Simulation summary

rev-vdW-DF2 predicts that the reaction Hf(CH3NCH2)(N(CH3)2)2(Cp)* → Hf(N(CH3)2)2(Cp)* + CH3NCH2* on Hf/N-terminated HfN(100) (remark: this method puts whole depositions too far uphill) has a reaction energy at infinite separation of the adsorbed species of 0.05 eV.
CCSD(T) with measured sublimation enthalpies and rev-vdW-DF2's formation energy of the solid gives the reaction NiCp(NO)(g) + 6 SiH2Cl2(g) → NiSi2(s) + CpH(g) + 4 SiHCl3(g) + 7/2 H2(g) + NO(g) a reaction enthalpy ΔH at T = 298 K of -0.94 eV.
ωB97X-D3(BJ) gives the exit-channel complex of the gas-phase silylation Hf(N(CH3)2)4 + Si2H6 ⟶ Hf(N(CH3)2)3(SiH3) + SiH3N(CH3)2 (spin-zero state) a Hf–N distance (bond broken in the reaction) of 2.51 Å, a Hf–N Mayer BO (bond cleaved in the reaction) of 0.24, a Si···Si separation for the bond broken by the reaction of 3.94 Å, a Mayer bond index of the scissile Si–Si bond of 0.00, a r_Hf–Si (bond formed during the reaction) of 2.73 Å and a Mayer bond order (MBO) of the Hf–Si bond created during the reaction of 0.94.
r2SCAN+rVV10//rev-vdW-DF2 predicts that adsorbed CoCl on Si-terminated CoSi2(111) carrying 6.3 pre-adsorbed I per nm² (simulation cell of 1.12 nm² in the surface plane) (remark: the same calculation in rev-vdW-DF2 missed its lab check on clean surfaces; the layer has a lower arrangement that the search missed) has an energy of formation from Co(s), HCl(g) and H2(g) of -0.73 eV and an adsorption energy difference from the bare surface (positive if weaker) of 0.32 eV.
r2SCAN gives O migration by the vacancy mechanism in BN (F-43m) (path: the lowest for long-range travel, on N's site, paired with a vacancy of N, charge +2) (remark: the pair may not be bound; not checked against measurements) a migration energy barrier of 6.91 eV.
r2SCAN + harmonic transition-state theory gives an O vacancy near the Al2O3/As-terminated In0.5Ga0.5As(001) interface (1.8 Å into the amorphous Al2O3 from interface 1, the upper As-terminated (001) face of In0.5Ga0.5As against Al2O3, total charge 0, reaction: the O vacancy + H2 → 2 H on its cations) (remark: one path at one site in one model; only H's modes are counted; no tunnelling; not checked against measurements) a deuterium kinetic isotope effect (kH/kD) for the backward reaction at 125 °C of 1.6 and a deuterium kinetic isotope effect (kH/kD) for the backward reaction at 400 °C of 1.4.
r2SCAN predicts that a Ga atom (bonded to 4 O; 3.34 Å from the defect) at two interstitial H from a split H2 (charge 0; as one H on metal and a hydroxyl; the metals nearest to either H are Zn at 1.7 Å, Zn at 1.7 Å, Zn at 2.3 Å, Ga at 2.4 Å and Ga at 2.6 Å) in InGaZnO4 (amorphous, low density, 5.53 g/cm³) (remark: such values missed their lab check; a learned potential made the glass) has a quadrupole interaction constant C_Q of the ⁷¹Ga nucleus of 16.7 MHz and an electric field gradient asymmetry parameter of 0.89.
HSE06 on r2SCAN geometries gives an In atom (bonded to 5 O; 3.97 Å from the defect) at an O vacancy (charge 0; the missing O was bonded to 4 In; nearest metals In at 1.8 Å, In at 1.9 Å, In at 2.2 Å, In at 2.9 Å and In at 3.5 Å) in amorphous In2O3 (remark: such values missed their lab check, which had only other elements; a learned potential made the glass; it may ionize in a larger cell; the sign means little, as η is near 1) a C_Q (e²qQ/h) of ¹¹⁵In of 120 MHz.
HSE06 + transition-state theory with r2SCAN prefactors predicts that H at an interstitial site in amorphous In-Sn-Zn oxide (In:Sn:Zn = 1:1:1 at. ratio) (realization no. 6 of the 150-atom cell) (remark: a learned potential made the glass; the activation energy is too high, to judge by measurements on In-Ga-Zn oxides) has a log₁₀(D / cm² s⁻¹) in charge state +1 at 100 °C of -19.7, a log₁₀(D / cm² s⁻¹) in charge state +1 at 200 °C of -15.8, a log₁₀(D / cm² s⁻¹) in charge state +1 at 300 °C of -13.3 and a log₁₀(D / cm² s⁻¹) in charge state +1 at 400 °C of -11.5.
HSE06 predicts that a single vacancy complexed with the F interstitial in diamond-cubic Ge (most stable geometry for each charge state) (remark: the spin is unsure) has a lowest diagonal component of the elastic dipole tensor in its principal axes, for charge state -1 and a Fermi level at the valence band edge (positive if it swells the crystal) of -4.9 eV, an intermediate principal double-force moment of the defect (elastic dipole, positive = expansive), charge -1, Fermi level at the top of the valence band of -4.4 eV and a highest principal component of the elastic dipole tensor, P_max (charge state -1, Fermi level at the valence band maximum, positive for expansion of the host) of 6.9 eV.
r2SCAN molecular dynamics gives the Si primary knock-on atom (PKA) in SiO2 (α-quartz type, PKA coordinated by 4 O, 180-atom supercell, 0 K, recoil direction [-0.06 -0.94 1 0.29], 48° from the direction to a bonded neighbor, impact parameter 1.2 Å with the O atom 1.1 Å ahead, PKA energy 35.7 eV, single trajectory) a PKA displacement at t = 3.59 fs of 0.54 Å, a PKA displacement at t = 5.07 fs of 0.75 Å, a PKA displacement at t = 7.46 fs of 1.04 Å, a PKA displacement at t = 11.05 fs of 1.46 Å, a PKA displacement at t = 17.09 fs of 2.08 Å and a PKA displacement at t = 25.19 fs of 2.80 Å.
LDA on r2SCAN+rVV10 geometries predicts that a shorted capacitor of tetragonal (P4mm) PbZr0.5Ti0.5O3 (001) between Ir-ended IrAl(001) electrodes (16 cation planes thick, ending in (Zr,Ti)O2 below and PbO above, ordered alloy, CsCl-type IrAl strained to fit the film, abrupt single-domain model, polarized toward the top interface) (remark: the same calculation in HSE06 missed its lab check; the electrode is strained by up to 5.7%; sensitive to the k-mesh) has an n-type Schottky barrier with polarisation pointing away from the interface of 0.97 eV, a Φn (P pointing toward the interface) of 0.89 eV, a p-type SBH (polarization away from the interface) of 1.37 eV and a hole injection barrier at the electrode to which the polarization points of 1.45 eV.